## BaPdSiGe2 (#107), +2% biaxial strain in the (100) plane
PBEsol results
V/N: 20.9 Å3/atom

## ZnLaPtAu (#160)
PET-MAD-S 1.6 (machine-learned potential) results
Hill shear modulus: 32.89 GPa
VRH Young's modulus: 88.00 GPa
c11: 147.6 GPa
c12: 75.48 GPa
c13: 65.74 GPa
c33: 114.4 GPa

## Mg2Ta2Ti (#139)
r2SCAN results
lowest zone-centre optic mode frequency (negative when imaginary): 52.87 cm-1

## Be2Cd3STe4 (Imm2), at 6 GPa
r2SCAN results
maximum first-shell Cd–neighbour separation r_max: 2.770 Å
volumetric change: -9.489 %